wurtzite GaN, magnesium at the gallium position complexed with cadmium at the gallium position (MgGa–CdGa)
functional: HSE
E<sub>b</sub> for Fermi energy at the valence band edge (energy cost of separating the pair): 0.40 eV
E<sub>b</sub> for Fermi energy at mid-gap (energy cost of separating the pair): -0.50 eV
E<sub>b</sub> for Fermi energy at the conduction band edge (energy cost of separating the pair): -0.50 eV
E<sub>b</sub> for neutral pair from neutral constituents (energy cost of separating the pair): 0.40 eV

Ba4SrSn5O15 [P4/mmm], (102) surface, ending in SrO over SnO2 and, on the other side, ending in SnO2 over BaO, SnO2, BaO, SnO2, BaO, SnO2 and BaO
functional: r²SCAN
mean specific surface energy: 1.59 J/m^2
mean direction-averaged surface stress (tensile positive): 0.3 N/m

N-Nb<sub>2</sub>O<sub>5</sub>(001), 3 O termination above O, 3 O and 4 Nb
functional: r²SCAN
surface energy: 0.59 J/m^2

monoclinic Cu<sub>2</sub>Al<sub>2</sub>TeSe<sub>3</sub> [C2, monoclinic], tellurium-on-selenium antisite defect (TeSe), 4c site (0.25, 0.26, 0.75), most favorable growth conditions for this defect
functional: r2SCAN with HSE06 band edges
E<sub>f</sub>(q = 0, E<sub>F</sub> = E<sub>VBM</sub>): 0.07 eV

Zn<sub>0.75</sub>Mg<sub>0.25</sub>GeP<sub>2</sub> [I-42d, tetragonal], configurationally random alloy
functional: HSE
theoretical band gap including spin-orbit coupling: 1.96 eV
theoretical smallest valence-to-conduction band separation at the same k-point: 2.07 eV
theoretical bandgap bowing coefficient b: -0.03 eV

HfSe3 [P21/m], P on Se's site, site 2e at 0.61 0.25 0.83
functional: HSE
charge-state transition level (0/−1) referenced to the VBM: 0.47 eV
charge-state transition level (0/−1) under the CBM: 0.47 eV

YWB4 [Pbam], (010) surface, ending in B over B and Y
functional: r²SCAN
surface energy: 2.73 J/m^2

V0.233Ni0.767B [Cmcm], random alloy
functional: r²SCAN
heat of mixing: 64.3 meV/atom
interaction parameter Ω: 0.719 eV per shared site
density: 6.83 g/cm3
departure of the cell volume from Vegard's law (positive if larger): 1.0 %